Computed values

With r2SCAN+rVV10, we obtain for Pb5I2F8 (space group No. 160) a number of electrons in occupied 6s states per Pb atom of 1.9, an occupied Pb 6s band centre relative to the VBM of -5.73 eV, a number of electrons in occupied 6p states per Pb atom of 0.9, an occupied Pb 6p band centre relative to the VBM of -3.83 eV, a number of electrons in occupied 5p states per I atom of 5.3 and an occupied I 5p band centre relative to the VBM of -1.10 eV.

With DFT (r2SCAN), we obtain for SrAu11Ga (space group No. 12) a ΔE_f of -0.25 eV per atom.

Calculations on ZrIr6Si4 (space group P-6m2) with DFT (r2SCAN) yield an ε_2^inter(0.5 eV) of 32, an ε_2^inter(0.75 eV) of 34, an ε_2^inter(1 eV) of 19, an ε_2^inter(1.25 eV) of 15, an ε_2^inter(1.5 eV) of 18 and an ε_2^inter(2 eV) of 23.

With r2SCAN+rVV10 shifted to the HSE06 gap, we obtain for LiSrBrCl2 (space group No. 11) a photon energy hν at the 1 per micron onset of direct absorption of 6.60 eV, a calculated absorption edge offset above E_g of 0.22 eV, a photon energy hν at the 10 per micron onset of direct absorption of 6.96 eV, a direct optical absorption coefficient α at λ = 589 nm of 0.00 per μm and an ideal solar cell efficiency for a 0.5 μm thick absorber with direct absorption only of 0.0 %.